Computed values

LiSrPdF6 (C2); r2SCAN; calculated band gap 0.90 eV
TcCsHCl6 (Cm, No. 8); r2SCAN+rVV10; atomic volume 27.7 Å³/atom
TlMnScF6 (P312); r2SCAN+U; magnetization 0.37 T
Tl3AuLi4 (P4/mmm, No. 123); r2SCAN; ε″ (interband, 0.5 eV) 107; ε″ (interband, 0.75 eV) 44; ε″ (interband, 1 eV) 34; ε″ (interband, 1.25 eV) 18; ε″ (interband, 1.5 eV) 13; ε″ (interband, 2 eV) 9.4